We ran HSE06 on an interstitial molybdenum atom ($\mathrm{Mo_{i}}$) in cubic Al$_8$As$_7$Sb [F-43m] (chemically ordered alloy) (remark: a lower state may be missing; this method missed its lab check on levels) and found that its emission width at 300 K (hole capture at charge 0) is 0.26 eV.

When antimony at the titanium position ($\mathrm{Sb_{Ti}}$) in rhombohedral barium metatitanate is calculated with DD-RSH-CAM (remark: this method missed its lab check on levels), the emission width at 300 K (hole capture at charge 0) is 0.74 eV.